Computed values

Compound & Case & Method & BE(Mo 3d5/2) relative to the Fermi edge with single-line experimental calibration [eV] & Mo 3d5/2 binding energy shift relative to the substrate peak [eV] & Initial-state contribution to the Mo 3d5/2 core-level shift relative to the substrate peak [eV] & Screening component of the substrate-referenced molybdenum 3d5/2 binding-energy shift [eV] \\
\hline
Mo(110) with half a monolayer of O adsorbed at three-fold hollows in a (2×1) pattern & surface Mo atom (bonded to 2 O and 10 Mo, and to O of the adsorbate; 1.1 Å below the adsorbate-free surface's top heavy atom) beside intact adsorbed EtOH, at a coverage of 0.89/nm² & r2SCAN ΔSCF on r2SCAN+rVV10 geometries & 228.37 & 0.48 & 0.55 & -0.07 \\